DFT results

Within SevenNet-l3i5+D3(BJ) (machine-learned potential), rhombohedral AlGaO3 in R32 is found to have an elastic constant C44 of 99.04 GPa, a Poisson's ratio (Hill average) of 0.282, a longitudinal speed of sound in a polycrystal of 8.432 km/s, a transverse speed of sound in a polycrystal of 4.647 km/s and an elastic Debye temperature of 735.3 K. Within PET-OMAD-S (machine-learned potential), hexagonal C2HgPbTi4 in P-6m2 is found to have an elastic constant C44 of 58.89 GPa. Within PET-MAD-S 1.6 (machine-learned potential), rhombohedral Al4AsP2Sb in R3m is found to have an elastic constant C44 of 34.82 GPa, a Poisson's ratio (Hill average) of 0.263, a Vickers hardness (empirical estimate) of 5.746 GPa, a longitudinal speed of sound in a polycrystal of 6.008 km/s, a transverse speed of sound in a polycrystal of 3.405 km/s and an elastic Debye temperature of 395.4 K. Within MACE-MPA-0 (machine-learned potential), rhombohedral AlAs2Sc in R-3m is found to have an elastic constant C44 of 38.28 GPa and a Poisson's ratio (Hill average) of 0.285. tetragonal BaF6Li2Sr in P4/mmm was studied in SevenNet-0 (machine-learned potential), where its elastic constant C44 equals 36.39 GPa. InAlSbAs in P3m1 was studied in PBEsol (remark: doubtful: the k-mesh, or the interpolation on it, may be too coarse), where its elastic constant C44 equals 17.95 GPa, its Poisson's ratio (Hill average) equals 0.310, its longitudinal speed of sound in a polycrystal equals 4.121 km/s, its transverse speed of sound in a polycrystal equals 2.161 km/s and its elastic Debye temperature equals 235.3 K. Within PET-OMat-S+D3(BJ) (machine-learned potential), BiSbTe2Se in R3m is found to have an elastic constant C44 of 24.61 GPa, a highest zone-centre vibration of the computed cell of 169.2 cm⁻¹, an energy of mixing from BiSbTe3 and BiSbSe3 in the R3m structure of 7.964 meV/atom and a Poisson's ratio (Hill average) of 0.283. tetragonal CeCoFeP2 in I-4m2 was studied in PET-OMat-S (machine-learned potential), where its elastic constant C44 equals 54.37 GPa, its Poisson's ratio (Hill average) equals 0.286, its longitudinal speed of sound in a polycrystal equals 5.131 km/s, its transverse speed of sound in a polycrystal equals 2.808 km/s and its elastic Debye temperature equals 378.6 K. Within PET-OMat-S (machine-learned potential), rhombohedral Ge5Si9 in R3m is found to have an elastic constant C44 of 49.81 GPa, a Poisson's ratio (Hill average) of 0.202 and a Vickers hardness (empirical estimate) of 8.393 GPa. Within PBEsol, rhombohedral Al3As4Ga2Sb in R3m is found to have an elastic constant C44 of 32.38 GPa. rhombohedral cobalt metastannate in R3c was studied in PET-OMat-S (machine-learned potential) (remark: not the ground state), where its elastic constant C44 equals 74.42 GPa, its highest zone-centre vibration of the computed cell equals 629.5 cm⁻¹, its Poisson's ratio (Hill average) equals 0.309, its longitudinal speed of sound in a polycrystal equals 6.389 km/s, its transverse speed of sound in a polycrystal equals 3.359 km/s and its elastic Debye temperature equals 493.3 K. Within MACE-MPA-0 (machine-learned potential), Na2ZrMoO6 in R3 is found to have an elastic constant C44 of 49.94 GPa, a highest zone-centre vibration of the computed cell of 846.5 cm⁻¹, a Poisson's ratio (Hill average) of 0.269, a longitudinal speed of sound in a polycrystal of 6.338 km/s, a transverse speed of sound in a polycrystal of 3.563 km/s and an elastic Debye temperature of 505.7 K. Within r²SCAN, Sc2S2Se in I-4m2 (remark: doubtful: the cell is unstable against strain in DFT) is found to have an elastic constant C44 of 3.42 GPa. Within SevenNet-l3i5 (machine-learned potential), tetragonal CdO7Si2Sr2 in P-42_1m is found to have an elastic constant C44 of 22.39 GPa, a highest zone-centre vibration of the computed cell of 974.8 cm⁻¹, a Poisson's ratio (Hill average) of 0.326, a longitudinal speed of sound in a polycrystal of 5.181 km/s, a transverse speed of sound in a polycrystal of 2.633 km/s and an elastic Debye temperature of 353.3 K. rhombohedral As2In5Sb3 in R3m was studied in PET-MAD-S 1.6 (machine-learned potential), where its elastic constant C44 equals 19.01 GPa, its Poisson's ratio (Hill average) equals 0.304 and its Vickers hardness (empirical estimate) equals 3.244 GPa. Within PET-MAD-S 1.6 (machine-learned potential), trigonal N6Nb4TaTi in P3m1 is found to have an elastic constant C44 of 199.5 GPa and a Poisson's ratio (Hill average) of 0.175. tetragonal CuNiRu in I4mm was studied in MACE-MPA-0 (machine-learned potential), where its elastic constant C44 equals 114.8 GPa, its Poisson's ratio (Hill average) equals 0.314, its longitudinal speed of sound in a polycrystal equals 5.477 km/s, its transverse speed of sound in a polycrystal equals 2.850 km/s and its elastic Debye temperature equals 411.6 K. Within CHGNet 0.3.0 (machine-learned potential), tetragonal CaMo2O8Pb in I-4 is found to have an elastic constant C44 of 14.89 GPa and a Poisson's ratio (Hill average) of 0.381. trigonal Mo7N8Ru in P-3m1 was studied in PET-OMat-S (machine-learned potential), where its elastic constant C44 equals 138.2 GPa and its Poisson's ratio (Hill average) equals 0.294. Within SevenNet-l3i5 (machine-learned potential), h-tungstia in P6/mmm is found to have an elastic constant C44 of 51.74 GPa. Within PET-OMAD-S (machine-learned potential), tetragonal CGe4Si5 in I-4m2 is found to have an elastic constant C44 of 64.21 GPa. trigonal Mg4N8Si3Sn in P3m1 was studied in PBEsol, where its elastic constant C44 equals 57.80 GPa, its highest zone-centre vibration of the computed cell equals 1004 cm⁻¹, its energy of mixing from MgSiN2 and MgSnN2 in the P3m1 structure equals -4.287 meV/atom, its Poisson's ratio (Hill average) equals 0.286, its longitudinal speed of sound in a polycrystal equals 8.107 km/s and its transverse speed of sound in a polycrystal equals 4.440 km/s. tetragonal divanadium nitride in I4_1/amd was studied in PET-MAD-S 1.6 (machine-learned potential), where its elastic constant C44 equals 104.0 GPa. Within PBEsol, ScAl2InO6 in R3 is found to have an elastic constant C44 of 97.05 GPa, a highest zone-centre vibration of the computed cell of 684.2 cm⁻¹, an energy of mixing from ScIn3O6 and ScAl3O6 in the R3 structure of 8.852 meV/atom, a Poisson's ratio (Hill average) of 0.269, a longitudinal speed of sound in a polycrystal of 7.887 km/s and a transverse speed of sound in a polycrystal of 4.432 km/s.